Calculations on MgRhZn (space group Amm2) (+3% biaxial strain in the (100) plane) with r²SCAN yield an average DOS within approximately ±0.2 eV of the Fermi level of 0.245 states/eV per atom, a strain energy of 17.33 meV atom⁻¹ and a mean biaxial stress (tension positive) of 5.899 GPa.